Crystal  Symmetry  System  Theory  Remark  Result
an O vacancy with added 2 F near the interface of amorphous Al2O3 on β-Ga2O3(-201)  -  1.1 Å into the amorphous Al2O3 from interface 1  DFT-HSE06  one site in one model; shallow levels aren't counted  stable charge across the gap of β-Ga2O3 0.00 e
Σ99 (771)[1-10] symmetric tilt grain boundary in fcc Cu  -  -  DFT-r2SCAN  may depend on the cell's size  minimum Cu-Cu distance 2.29 Å
an O vacancy with added H near the interface of SiO2 on the polar faces of 4H-SiC  -  0.9 Å into the amorphous SiO2 from interface 1, the Si face, (0001), of 4H-SiC against SiO2  DFT-HSE06  one site in one model; shallow levels aren't counted; the passivant doesn't stay bonded at the defect  trap charge state in equilibrium with EF at Ev of 4H-SiC 1 e; stable defect charge in the n-type limit (EF = E_CBM) of 4H-SiC -1 e
low-density amorphous InGaZnO4 (5.24 g/cm³)  -  In atom (bonded to 5 O; 3.39 Å from the defect) at interstitial H (charge -1; as H on metal; nearest metals In at 1.8 Å, In at 2.9 Å, Zn at 3.3 Å, In at 3.4 Å and Zn at 3.5 Å)  LAK on r²SCAN geometries  such values missed their lab check, which had only other elements; a learned potential made the glass; usually not the lowest form at this charge  ¹¹⁵In quadrupole coupling C_Q (eQV_zz/h) -166 MHz
CuAl  No. 12  randomly distributed Al vacancies, 6.0 per 100 lattice sites, or 12% of the Al sites  DFT-PBEsol  -  N(EF) 0.27 states/(eV atom)
surface reaction CH3CH2OH_ads → CH3CH2O_ads + H_ads on single-crystal W(110)  -  -  RPBE//rev-vdW-DF2  not checked against measurements  energy of reaction with all species adsorbed separately -1.25 eV
clean stepped Si(001)-2×1 with rebonded SB steps  -  reaction PH3(g) → PH2* + H* (dissociative adsorption) at two neighbouring rebonded atoms at a step's foot (bare Si and bare Si), 4.73 nm² cell  RPBE//r²SCAN+rVV10  not checked against measurements; a structure isn't fully relaxed; its electronic state is in doubt; other bonds change too; the steps were kept buckled, though a level form with spins is lower in some methods  E_rxn (product vs. separated reactants) -1.91 eV
ScAl7N8  No. 8  Na atom occupying an Al lattice site (NaAl), an ordered alloy, on the 2a site with 4 N neighbours at a mean 1.91 Å  DFT-r2SCAN  this charge state isn't settled  shortest Na–N separation, defect charge +4 2.22 Å; Na dopant offset from the lattice site at q = +4 2.03 Å; shortest Na–N separation, defect charge -1 2.18 Å; Na dopant offset from the lattice site at q = -1 0.09 Å
gaseous Ta(NtBu)Et3  -  -  PBE0-D3(BJ)  -  dipole moment of the molecule, μ 0.82 D; HOMO energy, E_HOMO -6.66 eV; calculated HOMO-LUMO energy gap 5.91 eV; ZPVE 831.7 kJ mol⁻¹; standard entropy S° at 298 K 612 J/(mol K); calculated harmonic wavenumber of the strongest IR absorption band 1353 cm-1
a-HfO2 with OH coverage of 6.7 nm⁻²  -  C atom (bonded to 3 H and S) of intact adsorbed MeSH, coverage 0.84 per nm²  r²SCAN+rVV10  one small patch, and a learned potential made the glass  r(C-H) 1.09 Å; r(C-S) 1.81 Å; height above the topmost non-hydrogen atom of the adsorbate-free surface -0.6 Å
amorphous SiO2 with 4.1×10¹⁴ OH/cm²  -  tetrakis(dimethylamido)hafnium adsorbed on a full inhibitor layer of 1,3-dimethylimidazol-2-ylidene (bound by IMe + H* → C5H9N2*; 0.7 per nm²), 1.45 nm² cell  transition-state theory on ωB97M-V//r²SCAN+rVV10  not checked against measurements; one patch of a glass that a learned potential made; the slab has a lower form; with estimated vibrations  Arrhenius Ea for molecular desorption at 250 °C 1.35 eV; log10 of the rate coefficient for molecular desorption in s⁻¹ at 150 °C 6.1; log10 of the rate coefficient for molecular desorption in s⁻¹ at 250 °C 9.2; log10 of the rate coefficient for molecular desorption in s⁻¹ at 350 °C 11.3
gas-phase electron-impact ion-pair formation Al2Cl6 + e⁻ → AlCl3⁺ + AlCl3⁻ + e⁻  -  -  ωB97M-V//ωB97X-D3(BJ)  not checked against measurements  0 K thermochemical limit for the reaction 11.49 eV